First-principles data

With RPBE, we obtain for lattice diffusion of W in Mo (remark: the same calculation in r2SCAN missed its lab check) an energy barrier for migration of the pair formed by W on a Mo site and a Mo vacancy of 1.46 eV.